According to r2SCAN meta-GGA, BAs:S (F-43m, N_S = 5.7×10²⁰ cm⁻³, 1.56% of As sites) (periodic array of neutral dopants, at the undoped r2SCAN lattice, site symmetry -43m) (remark: not checked against measurements) has a mean nearest-neighbour distance of sulfur of 2.038 Å, a displacement of the S atom from its ideal lattice site of 0.00 Å and an average bond length of the replaced host atom before doping of 2.072 Å.